Computed values

[r²SCAN shifted to the HSE06 gap with spin–orbit coupling] KZnNpO5 (#15): static refractive index n(0) = 2.05, electronic dielectric constant = 4.19, 589 nm refractive index = 2.16, long-wavelength Δn = 0.032, optical birefringence at 589 nm = 0.044, E_onset (direct absorption, α = 1/μm) = 2.65 eV
[r²SCAN+U shifted to the HSE06 gap] NaFe3(SO4)2(OH)6 (#5): static refractive index n(0) = 1.76, electronic dielectric constant = 3.09, 589 nm refractive index = 1.80, long-wavelength Δn = 0.062, optical birefringence at 589 nm = 0.079, constringence = 22; vs expt.: NaFe3(SO4)2(OH)6 (natrojarosite, R-3m): refractive index = 1.75 (at 589 nm, along c)
[r²SCAN+rVV10 shifted to the HSE06 gap] Ag2GeTe2Se (Cmc21): static refractive index n(0) = 3.43, electronic dielectric constant = 11.8, 589 nm refractive index = 3.21, long-wavelength Δn = 0.242, optical birefringence at 589 nm = 0.674, E_onset (direct absorption, α = 1/μm) = 0.79 eV
[r²SCAN shifted to the HSE06 gap] CaWON2 (Pmc21): static refractive index n(0) = 2.66, electronic dielectric constant = 7.07, 589 nm refractive index = 2.90, long-wavelength Δn = 0.402, optical birefringence at 589 nm = 0.603, E_onset (direct absorption, α = 1/μm) = 2.64 eV
[r²SCAN+rVV10 shifted to the HSE06 gap] C15H17F2NO (#2): static refractive index n(0) = 1.67, electronic dielectric constant = 2.78, 589 nm refractive index = 1.69, long-wavelength Δn = 0.150, optical birefringence at 589 nm = 0.167, constringence = 39
[r²SCAN+rVV10 shifted to the HSE06 gap] MgZnTe2 (#31): static refractive index n(0) = 2.49, electronic dielectric constant = 6.20, 589 nm refractive index = 2.69, long-wavelength Δn = 0.015, optical birefringence at 589 nm = 0.032, E_onset (direct absorption, α = 1/μm) = 2.76 eV
[r²SCAN+rVV10 shifted to the HSE06 gap] K2NpSe3 (#12): static refractive index n(0) = 2.24, electronic dielectric constant = 5.03, 589 nm refractive index = 2.43, long-wavelength Δn = 0.140, optical birefringence at 589 nm = 0.243, E_onset (direct absorption, α = 1/μm) = 2.52 eV
[r²SCAN+rVV10 shifted to the HSE06 gap] CdTe (Pnma): static refractive index n(0) = 2.82, electronic dielectric constant = 7.98, 589 nm refractive index = 3.34, long-wavelength Δn = 0.031, optical birefringence at 589 nm = 0.295, E_onset (direct absorption, α = 1/μm) = 1.76 eV; vs expt.: CdTe (F-43m): refractive index = 2.7 (at 3000 nm); CdTe (zincblende, F-43m): electronic permittivity = 7.25